## yttrium cobalt platinum carbide Y2CoPtC (space group P4/mmm, tetragonal)
DFT-r2SCAN results
D(E) averaged from about 0.4 eV below to about 0.4 eV above E_F: 0.451 states/eV per atom